Calculated properties

Q: What does r²SCAN give for a Zn atom (bonded to 4 O at 1.95 to 2.07 Å) in amorphous indium-zinc oxide (1:2 In:Zn) (quenched sample no. 4, free of defects) (remark: such values missed their lab check; a learned potential made the glass)?
A: The quadrupole coupling C_Q of ⁶⁷Zn is -24.6 MHz and the field-gradient asymmetry η is 0.55.

Task: estimate the HSE06 on r2SCAN geometries result for a Zn atom (bonded to 4 O; 3.15 Å from the defect) at an O vacancy (charge 0; the missing O was bonded to 4 Zn; nearest metals Zn at 1.6 Å, Zn at 1.8 Å, Zn at 1.8 Å, Zn at 2.9 Å and Zn at 3.1 Å) in amorphous In-Ga-Zn oxide (In:Ga:Zn = 1:3:6) (remark: such values missed their lab check; a learned potential made the glass).
Answer: quadrupole coupling C_Q of ⁶⁷Zn 18.7 MHz